Computed values

intermetallic W₂Ta (space group Cmcm, orthorhombic), on the lattice of W2Mo by MACE-MPA-0 (machine-learned potential) → lowest optical phonon frequency at Γ (imaginary shown as negative) 131.4 cm⁻¹
Na₃In₃SeS₅ (space group P31m, trigonal), at 1.5 GPa by PET-OMAD-S (machine-learned potential) → lowest optical phonon frequency at Γ (imaginary shown as negative) 82.10 cm⁻¹
calcium tin telluride CaSnTe₂ (space group P4/mmm, tetragonal) by PET-MAD-S 1.6 (machine-learned potential) → lowest optical phonon frequency at Γ (imaginary shown as negative) -34.76 cm⁻¹
Ti₄AuC₂Sb (space group P6̄m2, hexagonal) by PET-OMat-S (machine-learned potential) → lowest optical phonon frequency at Γ (imaginary shown as negative) 65.16 cm⁻¹